HCl/Si(100) at a coverage of 6.8 HCl per nm² (starting from the clean p(2×2) buckled-dimer surface), recoil ejection of SiCl3 from the surface, COM kick to SiCl3 along the outward normal, E_recoil = 4.343 eV, 1 Si-Si bond to slab, group's Si at depth 1.03 Å from topmost atom, A_cell = 1.18 nm², T = 0 K, one run by r2SCAN molecular dynamics => force on the SiCl3 group directed back towards the surface at 22.79 fs 1.95 eV/Å, force on the SiCl3 group directed back towards the surface at 44.79 fs 2.10 eV/Å, force on the SiCl3 group directed back towards the surface at 73.39 fs 2.13 eV/Å, force on the SiCl3 group directed back towards the surface at 112.99 fs 1.85 eV/Å, force on the SiCl3 group directed back towards the surface at 200.99 fs 0.21 eV/Å